Computed values

Calculations on TaNb6Rh in Amm2 with DFT-r2SCAN yield a total DOS at the Fermi energy calculated with SOC of 0.69 per eV per atom and a cohesive energy per atom with spin-orbit coupling (SOC) of 6.54 eV/atom.